Calculated properties

Task: estimate the r2SCAN+U result for WMnSrO6 (space group Pna21).
Answer: magnetization M 0.0 μB/atom

Q: What does r²SCAN give for Ni4N (space group Pm-3m) (remark: the magnetic order is undecided)?
A: The maximum magnetic moment on an individual atom is 1.00 μB, the saturation magnetic polarisation J_s is 0.19 T, the magnitude of the spin polarization at the Fermi level is 42 % and the E(lowest non-FM order) − E(FM) is -21 meV per magnetic atom.

Q: What does r²SCAN give for AgLiGeO2 (space group Cm)?
A: The enthalpy of formation is -1.5 eV atom⁻¹.

Q: What does r²SCAN give for Fe2CN (space group P-42m)?
A: The magnetization M is 0.0 μB/atom.

Task: estimate the r2SCAN+U result for TcV2Ti9Sr2Na2O28 (space group R-3).
Answer: maximum magnetic moment on an individual atom 1.34 μB, saturation magnetic polarisation J_s 0.00 T and E(lowest non-FM order) − E(FM) -196 meV per magnetic atom

Task: estimate the r²SCAN result for WSr2O4S (space group P21/c).
Answer: magnetization M 0.0 μB/atom

Measurements on FeO (cubic, Fm-3m) find a refractive index of 2.32 (at 589 nm, 298 K).
Q: What does an independent-particle absorption spectrum (r2SCAN+U, shifted to HSE06's gap) give for FeO (space group Immm) (gap: HSE06, wavelength: 589, thickness: 500)?
A: The calculated absorption onset relative to the band gap is 1.19 eV, the RI at 589 nm is 2.26 and the birefringence Δn at 589 nm is 0.063.

Q: What does r²SCAN give for Pt3Ge (space group I4/mcm)?
A: The enthalpy of formation is -0.3 eV atom⁻¹.

Task: estimate the r2SCAN+rVV10 result for chalcopyrite CdSiAs2.
Answer: bulk modulus K 71 GPa

Task: estimate the r2SCAN+rVV10 result for Cu5TeS4 (space group R-3m).
Answer: calculated VBM–CBM gap 0.0 eV

Task: estimate the r²SCAN result for AuPd2Ni2 (space group P-3).
Answer: enthalpy of formation 0.0 eV atom⁻¹

Q: What does r²SCAN give for NiCu2Na4F10 (space group P-1)?
A: The maximum magnetic moment on an individual atom is 1.67 μB, the saturation magnetic polarisation J_s is 0.00 T and the E(lowest non-FM order) − E(FM) is -29 meV per magnetic atom.

Q: What does r²SCAN give for VAsO5 (space group P1)?
A: The energy above the convex hull of competing phases is 291 meV/atom.

Task: estimate the r²SCAN result for TcReHf4Ba6O18 (space group P2/m).
Answer: bulk modulus K 176 GPa

Q: What does HSE give for CoF2 (space group Pbcn)?
A: The calculated smallest direct band-gap energy E_g,dir is 5.06 eV.

Task: estimate the r²SCAN result for VNbSe8 (space group P422).
Answer: density ρ 5.77 g/cm³, energy above the convex hull of competing phases 76 meV/atom, cohesive energy (E_coh) 3.65 eV atom⁻¹ and total density of states (TDOS) at E_F 0.20 per eV per atom